r²SCAN ΔSCF on r²SCAN+rVV10 geometries predicts that a surface Hf atom (bonded to 5 O, and to 2 O of the adsorbate; 1.3 Å below the adsorbate-free surface's top heavy atom) beside reacted CO2 (turned into CH2NO2 (with NH2 from the slab, on Hf)) on aminated monoclinic HfO2(001), with 3.8 bridging NH2 and 3.8 bridging OH per nm² (coverage 0.95 per nm²) (remark: its lab check passed, but had no case like this; the surface is metastable, as it has a lower form; its calibration, in a metal, may not carry over; other products may be lower; less sure for a transition metal in a compound) has a core-level Hf 4f7/2 binding energy (from the vacuum level of the adsorbate-free surface, calibrated to one measured line) of 20.79 eV.